First-principles data

- Bi2CoAlO6 (space group R3): r²SCAN+U field gradient Vzz (Al) 0.40 ×10²¹ V/m², field gradient's asymmetry (Al) 0.00, quadrupole coupling size (Al) 1.43 MHz, highest NQR line (Al) 0.430 MHz, field gradient Vzz (Co) -0.23 ×10²¹ V/m², field gradient's asymmetry (Co) 0.00
- DyCo12B6 (space group R-3m): r2SCAN field gradient Vzz (B) 0.73 ×10²¹ V/m², field gradient's asymmetry (B) 0.67, quadrupole coupling size (B) 0.714 MHz, highest NQR line (B) 0.383 MHz